DFT results

Crystal	Space group	Method	Size of the largest magnetic moment inside any iron atomic sphere [μB]	Size of the largest magnetic moment inside any oxygen atomic sphere [μB]
SrBiFeTiO6	R3, No. 146	HSE06	4.01	0.11